Calculated properties

compound  case  functional  remark  result
underdense amorphous InGaZnO₄ of density 4.75 g/cm³  In atom (bonded to 5 O; 3.90 Å from the defect) at an O vacancy holding one H (charge -1; as H on metal; the missing O was bonded to 2 In and 1 Ga; nearest metals Ga at 1.9 Å, In at 2.0 Å, In at 2.2 Å, Zn at 3.3 Å and Zn at 3.4 Å)  r²SCAN  such values missed their lab check, which had only other elements; a learned potential made the glass; the structure isn't a minimum in HSE06; metals trap two of the electrons, and in HSE06 such forms are almost never as stable as charge +1  ¹¹⁵In NMR quadrupolar coupling parameter C_Q -249 MHz; quadrupolar asymmetry parameter ηQ 0.68
a-In-Ga-O (cation ratio In:Ga = 1:2)  In atom (bonded to 5 O; 2.80 Å from the defect) at interstitial H (charge -1; as a hydroxyl; nearest metals In at 2.4 Å, In at 2.7 Å, In at 2.7 Å, In at 2.8 Å and In at 3.0 Å)  r²SCAN  such values missed their lab check, which had only other elements; a learned potential made the glass; it may ionize in a larger cell; metals trap two of the electrons, and in HSE06 such forms are almost never as stable as charge +1; includes a lasting rearrangement of the glass  ¹¹⁵In NMR quadrupolar coupling parameter C_Q -146 MHz; quadrupolar asymmetry parameter ηQ 0.52
a-In-Ga-O (cation ratio In:Ga = 1:5)  In atom (bonded to 5 O; 2.95 Å from the defect) at an O vacancy holding two H (charge 0; as two H on metals; the missing O was bonded to 3 Ga; nearest metals Ga at 2.0 Å, Ga at 2.0 Å, Ga at 2.5 Å, Ga at 3.2 Å and Ga at 3.6 Å)  r²SCAN  such values missed their lab check, which had only other elements; a learned potential made the glass  ¹¹⁵In NMR quadrupolar coupling parameter C_Q 252 MHz; quadrupolar asymmetry parameter ηQ 0.52
amorphous In-Ga-Zn oxide (In:Ga:Zn = 4:2:3)  In atom (bonded to 5 O at 2.04 to 2.31 Å), defect-free, quenched sample 4  LAK on r2SCAN geometries  such values missed their lab check, which had only other elements; a learned potential made the glass  ¹¹⁵In NMR quadrupolar coupling parameter C_Q -231 MHz